DFT results

We ran transition-state theory on HSE06-D3(BJ)//r2SCAN+rVV10 on the reaction H* + H* → H2(g) (recombinative desorption; both atoms leave one Ge atom) with both atoms from the first of two neighbouring top atoms that aren't dimerised (GeH-H and GeH-H) on H-covered Si(001)-2×1, with its top two layers of Ge (2.36 nm² supercell) (remark: r2SCAN+rVV10 missed its lab check on barriers) and found that its log10 of the rate constant in s⁻¹ at 400 °C is 1.2, its log10 of the rate constant in s⁻¹ at 600 °C is 4.1, its log10 of the rate constant in s⁻¹ at 800 °C is 5.9 and its log10 of the rate constant in s⁻¹ at 1000 °C is 7.2.
When the reaction CoCp(CO)2 → Co(C5H5)(CO)* + CO* (CoCp(CO)2 = dicarbonyl(cyclopentadienyl)cobalt) at a full inhibitor layer of acetylacetone (enol) (bound by Hacac → C5H7O2* + ½ H2; 2.5 per nm²), less one molecule per cell, on Ru (0001), bare (supercell area 1.57 nm², p$_{gas}$ = 10 Pa) is calculated with transition-state theory on rev-vdW-DF2//r2SCAN+rVV10 (remark: not checked against measurements; from a constrained structure, not a true saddle; its electronic state is in doubt; with estimated vibrations), the lg(r$_{net}$ / s⁻¹) per site, competing pathways excluded, T = 150 °C is 4.3, the lg(r$_{net}$ / s⁻¹) per site, competing pathways excluded, T = 250 °C is 4.2 and the lg(r$_{net}$ / s⁻¹) per site, competing pathways excluded, T = 350 °C is 4.1.